{"formula": "Ba4TiP4", "sg": "P-43n, #218", "xc": "r²SCAN", "electronic dielectric constant": 7.72, "lowest optical phonon frequency at Γ [1/cm]": 39, "maximum phonon frequency ω_max at Γ (with NAC) [1/cm]": 390}
{"formula": "MgCoTe2", "sg": "I-42d", "xc": "r2SCAN+rVV10", "atomic volume [Å³ per atom]": 29.7}